First-principles data

r²SCAN+U and HSE06 predicts that CuFeV₄O₁₂ [C2] has an elastic constant (C46) of -1.2 GPa.
r²SCAN+rVV10 and r²SCAN predicts that MgCdZn₂Te₄ [I-42m] has an elastic constant (C11) of 59.5 GPa, an elastic constant (C12) of 38.2 GPa, an elastic constant (C13) of 38.6 GPa, an elastic constant (C33) of 63.7 GPa, an elastic constant (C44) of 23.5 GPa and an elastic constant (C66) of 25.5 GPa.
r2SCAN predicts that La₂AgAlS₅ [Cmc2₁] has an elastic constant (C11) of 147 GPa, an elastic constant (C12) of 50.6 GPa, an elastic constant (C13) of 49.9 GPa, an elastic constant (C22) of 77.0 GPa, an elastic constant (C23) of 48.8 GPa and an elastic constant (C33) of 96.6 GPa.
r2SCAN predicts that Tl2MoO4 [C2] has an elastic constant (C11) of 36.9 GPa, an elastic constant (C12) of 18.7 GPa, an elastic constant (C13) of 14.2 GPa, an elastic constant (C22) of 37.4 GPa, an elastic constant (C23) of 12.2 GPa and an elastic constant (C33) of 40.7 GPa.